Simulation summary

Q: What does perturbation theory (r2SCAN) give for Sr$_{4}$Bi$_{2}$Te [No. 122] (temperature: 600, bands: hse06, carriers: electrons, doping: 19)?
A: The ε$_{inf}$ specified in the AMSET settings is 8.6.

Q: What does perturbation theory (r2SCAN) give for Sr4Sb2Se [I-42d] (temperature: 300, bands: hse06, carriers: electrons, doping: 19)?
A: The ε$_{inf}$ specified in the AMSET settings is 7.5.

Task: estimate the perturbation theory (r2SCAN) result for NaSr$_{2}$Zr$_{2}$TaN$_{6}$ [No. 12] (temperature: 300, bands: hse06, carriers: electrons, doping: 19).
Answer: ε$_{inf}$ specified in the AMSET settings 8.1

Task: estimate the perturbation theory (r2SCAN) result for Ag$_{3}$Sn$_{5}$P$_{6}$ [No. 217] (temperature: 900, bands: hse06, carriers: electrons, doping: 19).
Answer: ε$_{inf}$ specified in the AMSET settings 15.5

Task: estimate the perturbation theory (r2SCAN) result for Ba$_{3}$LaBi$_{3}$ [No. 161] (temperature: 900, bands: hse06, carriers: holes, doping: 19).
Answer: ε$_{inf}$ specified in the AMSET settings 12.2

Task: estimate the perturbation theory (r2SCAN) result for ordered AgAlTe$_{1.5}$S$_{0.5}$ [No. 5].
Answer: ε$_{inf}$ specified in the AMSET settings 7.1

Task: estimate the perturbation theory (r2SCAN) result for RbInSb$_{4}$ [No. 5] (temperature: 600, bands: hse06, carriers: electrons, doping: 19).
Answer: ε$_{inf}$ specified in the AMSET settings 10.7

Q: What does perturbation theory (r2SCAN) give for Li$_{2}$BaGeSe$_{4}$ [No. 121] (temperature: 300, bands: hse06, carriers: holes, doping: 19)?
A: The ε$_{inf}$ specified in the AMSET settings is 5.2.

Task: estimate the perturbation theory (r2SCAN) result for Te$_{4}$S [No. 5] (temperature: 300, bands: hse06, carriers: electrons, doping: 19).
Answer: ε$_{inf}$ specified in the AMSET settings 20.9

Task: estimate the perturbation theory (r2SCAN) result for Au3NbTe4 [P-43m] (temperature: 900, bands: hse06, carriers: electrons, doping: 19).
Answer: ε$_{inf}$ specified in the AMSET settings 10.2

Task: estimate the perturbation theory (r2SCAN) result for Co$_{3}$Sn$_{3}$Ge$_{3}$IrTe$_{6}$ [No. 148] (temperature: 300, bands: hse06, carriers: electrons, doping: 19).
Answer: ε$_{inf}$ specified in the AMSET settings 20.6

Q: What does perturbation theory (r2SCAN) give for Ag$_{3}$AuIn$_{2}$Ga$_{2}$Te$_{8}$ [No. 3]?
A: The ε$_{inf}$ specified in the AMSET settings is 11.1.

Q: What does perturbation theory (r2SCAN) give for AgCuBeSnTe4 [I-4] (temperature: 600, bands: hse06, carriers: electrons, doping: 19)?
A: The ε$_{inf}$ specified in the AMSET settings is 12.9.

Q: What does perturbation theory (r2SCAN) give for YAgTe$_{2}$ [No. 160] (temperature: 900, bands: hse06, carriers: holes, doping: 19)?
A: The ε$_{inf}$ specified in the AMSET settings is 8.5.

Q: What does perturbation theory (r2SCAN) give for Ag2MgSiTe4 [I-42m] (temperature: 600, bands: hse06, carriers: holes, doping: 19)?
A: The ε$_{inf}$ specified in the AMSET settings is 8.0.

Task: estimate the perturbation theory (r2SCAN) result for SiAsTe [No. 52] (temperature: 600, bands: hse06, carriers: electrons, doping: 19).
Answer: ε$_{inf}$ specified in the AMSET settings 8.9